Calculated properties

formula  symmetry  functional  result
LiPaF6  R-3  r2SCAN meta-GGA  m$_{h}$ (∥ ab) 3.3 m_0; c-axis hole effective mass 2.3 m_0
C$_{6}$H$_{6}$N$_{4}$O$_{3}$Pb  No. 2  r2SCAN+rVV10  effective mass of holes at 3° to the c-axis 3.2 m_0; hole effective mass at 17° from [110] 4.6 m_0; hole effective mass at 14° from [1$\bar{1}$0] 9.5 m_0
Y$_{3}$Ag$_{3}$HfTe$_{8}$  No. 166  r2SCAN+rVV10  m$_{h}$ (∥ ab) 0.23 m_0; c-axis hole effective mass 0.87 m_0
ordered Hg$_{0.5}$Cd$_{0.5}$Te  No. 160  r2SCAN+rVV10  m$_{h}$ (∥ ab) 0.47 m_0; c-axis hole effective mass 0.72 m_0
LaCuSnTeSe$_{2}$  No. 63  r2SCAN+rVV10  effective mass of holes in the a direction 0.42 m_0; hole effective mass along the b axis 1.3 m_0; c-axis hole effective mass 2.1 m_0
Ag$_{8}$GeS$_{6}$  No. 31  r2SCAN meta-GGA  hole effective mass along the b axis 1.4 m_0; c-axis hole effective mass 1.5 m_0; effective mass of holes in the a direction 3.0 m_0
CaReBr$_{6}$  No. 148  r2SCAN+rVV10  m$_{h}$ (∥ ab) 3.8 m_0; c-axis hole effective mass 2.9 m_0
Mg$_{3}$FeCr$_{8}$O$_{16}$  No. 1  r2SCAN+U  effective mass of holes in the a direction 11 m_0
InSBr  P21/c  r2SCAN+rVV10  effective hole mass along a direction tilted 7° from the normal to the b–c plane 0.99 m_0; hole effective mass along the b axis 2.9 m_0; effective mass of holes at 7° to the c-axis 5.2 m_0
RaPbBr$_{4}$  No. 123  r2SCAN+rVV10  m$_{h}$ (∥ ab) 0.94 m_0; c-axis hole effective mass 3.9 m_0
C10H8Br2CdCl2N2  P21/c  r2SCAN+rVV10  effective mass of holes in the a direction 0.41 m_0
KPbCrCl$_{6}$  No. 149  r2SCAN+U+rVV10  m$_{h}$ (∥ ab) 18 m_0; c-axis hole effective mass 14 m_0
TlNpCl$_{5}$  No. 15  r2SCAN+rVV10  effective mass of holes in the a direction 4.2 m_0; hole effective mass along the b axis 7.1 m_0; out-of-plane hole effective mass (⊥ ab) 9.8 m_0
palladium diselenide (PdSe$_{2}$)  No. 15  r2SCAN meta-GGA  hole effective mass along the b axis 0.41 m_0; effective mass of holes in the a direction 0.48 m_0; out-of-plane hole effective mass (⊥ ab) 3.4 m_0
cobalt(II) hexafluoroantimonate (CoSb$_{2}$F$_{12}$)  No. 2  r2SCAN+U+rVV10  effective mass of holes in the a direction 20 m_0
C2H9Cl2NNiO4  P21  r2SCAN+U+rVV10  out-of-plane hole effective mass (⊥ ab) 3.1 m_0; hole effective mass along the b axis 4.7 m_0; effective mass of holes in the a direction 14 m_0
BaH$_{2}$Br$_{4}$  No. 43  r2SCAN+rVV10  c-axis hole effective mass 0.92 m_0; hole effective mass along the b axis 4.2 m_0; effective mass of holes in the a direction 6.5 m_0
beryllium phosphate (Be$_{3}$(PO$_{4}$)$_{2}$)  No. 15  r2SCAN meta-GGA  hole effective mass at 2° from [10$\bar{1}$] 3.9 m_0; hole effective mass along the b axis 14 m_0; effective hole mass along a direction tilted 24° from the normal to the b–c plane 15 m_0
Li$_{4}$Sc$_{3}$NpTe$_{8}$  No. 166  r2SCAN+rVV10  m$_{h}$ (∥ ab) 0.28 m_0; c-axis hole effective mass 13 m_0
Cd$_{4}$BeSe$_{5}$  No. 82  r2SCAN+rVV10  m$_{h}$ (∥ ab) 0.79 m_0; c-axis hole effective mass 0.87 m_0
K$_{3}$Np$_{2}$PuTe$_{6}$  No. 12  r2SCAN+rVV10  hole effective mass along the b axis 0.81 m_0; hole effective mass at 2° from the a axis 1.6 m_0; m* of holes at 2° from the normal to (001) 16 m_0
C$_{6}$H$_{16}$Cl$_{2}$CuN$_{8}$O$_{2}$S$_{2}$  No. 14  r2SCAN+rVV10  m* of holes at 11° from the normal to (001) 5.6 m_0; hole effective mass along the b axis 11 m_0; hole effective mass at 11° from the a axis 11 m_0
CdBeS$_{2}$  No. 122  r2SCAN meta-GGA  m$_{h}$ (∥ ab) 0.93 m_0; c-axis hole effective mass 0.77 m_0
C$_{22}$H$_{10}$N$_{8}$PtS$_{8}$  No. 2  r2SCAN+rVV10  hole effective mass at 4° from [1$\bar{1}$0] 1.6 m_0; hole effective mass at 21° from the a axis 19 m_0
C$_{16}$H$_{16}$  No. 118  r2SCAN+rVV10  m$_{h}$ (∥ ab) 31 m_0; c-axis hole effective mass 4.4 m_0
ReH$_{2}$Br$_{6}$  No. 14  r2SCAN+rVV10  hole effective mass at 12° from [10$\bar{1}$] 5.3 m_0; hole effective mass along the b axis 9.5 m_0; hole effective mass at 31° from [101] 11 m_0
Tutton salt K$_{2}$Ni(SeO$_{4}$)$_{2}$·6H$_{2}$O  -  r2SCAN+U  effective mass of holes in the a direction 3.3 m_0; out-of-plane hole effective mass (⊥ ab) 40 m_0
C$_{6}$H$_{8}$IN$_{3}$O$_{2}$  No. 2  r2SCAN+rVV10  hole effective mass at 6° from the normal to the ac plane 2.3 m_0; effective hole mass along a direction tilted 28° from the normal to the b–c plane 8.7 m_0; hole effective mass at 8° from [101] 13 m_0
C9H5NO3  Pbcn  r2SCAN+rVV10  effective mass of holes in the a direction 9.5 m_0; c-axis hole effective mass 17 m_0
Ba$_{3}$SiBr$_{2}$  No. 12  r2SCAN+rVV10  hole effective mass at 5° from the a axis 1.4 m_0; hole effective mass along the b axis 1.7 m_0; m* of holes at 5° from the normal to (001) 10 m_0
C$_{6}$H$_{18}$N$_{2}$O$_{10}$Te$_{2}$V$_{2}$  No. 14  r2SCAN+U+rVV10  hole effective mass along the b axis 3.6 m_0; c-axis hole effective mass 4.7 m_0
C$_{6}$H$_{16}$AuBF$_{4}$N$_{4}$  No. 15  r2SCAN+rVV10  c-axis hole effective mass 0.25 m_0